First-principles data

Zr4GeSi7 [P-1] by DFT-r2SCAN → surface energy of the most stable facet and termination 1.32 J m⁻²
orthorhombic KLaSiO₄ [Pnma] by DFT-r2SCAN → ρ_calc 3.97 g cm⁻³, energy above the convex hull of competing phases 52 meV/atom, E_coh 6.12 eV/atom
tetragonal Hg₂Cd₂ZnSe₅ [I4̄m2], cobalt at an interstitial site by the study of a defect (r²SCAN+rVV10, against HSE06's band edges) → ΔEf of the defect at midgap under optimal growth conditions for its formation 0.83 eV, interstitial E_f at EF = Eg/2 (elemental chemical potential) 0.69 eV
alpha-tetraphosphorus trisulfide diiodide by r²SCAN+rVV10 → G 6 GPa, modulus of elasticity 15 GPa
tetragonal Zn₂SiS₄ [I4̄2m] by DFT-r2SCAN → ρ_calc 3.29 g cm⁻³, energy above the convex hull of competing phases 5 meV/atom, E_coh 3.66 eV/atom
Ag2SnSe3 [Cc], (11-2) surface by r²SCAN+rVV10 (remark: perhaps lowered by a distortion) → γ_surf 0.4 J m⁻²
monoclinic La₅Ta₂O₁₂ [C2/m] by DFT-r2SCAN → mean atomic volume 16 A^3/atom
triclinic Ag₂CdGeTeSe₃ [P1] by r²SCAN+rVV10 → bulk modulus 27 GPa